First-principles data

formula	system	method	remark	result
the gas-phase dissociative electron attachment e⁻ + Si(OEt) → Si⁻ + OEt	-	CCSD(T)//ωB97X-D3(BJ)	not checked against measurements; a structure keeps a stray imaginary mode	thermochemical threshold at 0 K 3.14 eV
polar o-phase (Pca21) HfO2 (001) film with 6 layers of metal ions and vacuum on both sides	polar axis c, with 2 × (O added as a peroxide) on each face per 26 Å² cell, faces named by its polarization as cut	r2SCAN+rVV10	not checked against measurements; the film left that phase as it relaxed, and what it became depends on the search	surface excess energy per unit area relative to the parent crystal and gaseous O2 at 0 K, averaged over both sides 2.210 J/m^2; relative energy ΔE taking the bulk m-phase (P21/c) and isolated O2 at 0 K as zero 647.2 meV per cation; vacuum level on the side the polarization points toward minus that on the opposite side 0.00 eV
InGaZnO4 in a low-density amorphous state at 5.53 g/cm³	Ga atom (bonded to 4 O; 3.99 Å from the defect) at interstitial H (charge -1; as a hydroxyl; nearest metals In at 2.5 Å, In at 2.7 Å, Zn at 2.7 Å, In at 2.7 Å and In at 2.9 Å)	HSE06 on r2SCAN geometries	such values missed their lab check; a learned potential made the glass; metals trap two of the electrons, and in HSE06 such forms are almost never as stable as charge +1; includes a lasting rearrangement of the glass	⁷¹Ga C_Q -26.4 MHz
4H-silicon carbide	interstitial Ta atom, 4H polytype, charge 0, spin 1/2, about C3v symmetry, nucleus: Si with 4 C at 1.86 to 1.88 Å, 4.98 Å from the atom with the most spin, mean of 3 alike	HSE	the isotropic part lacks core polarization	²⁹Si HFC Axx (principal value of smallest magnitude) -9.22 MHz; intermediate-magnitude principal value of the ²⁹Si hyperfine tensor -9.25 MHz; ²⁹Si A-tensor eigenvalue of greatest magnitude -10.6 MHz